DFT results

Compound  Space group  Theory  Formation energy from the elements [eV atom⁻¹]
MgBe2Se3  Cmc21  r2SCAN+rVV10  -1.1